formula & space group & theory & ΔE$_{f}$ [eV atom⁻¹] \\
\hline
rubidium gold iodide Rb$_{3}$AuI$_{2}$ & Immm & hybrid DFT (HSE06) & -1.20 \\
LuCuGa & P63/mmc & hybrid DFT (HSE06) & -0.53 \\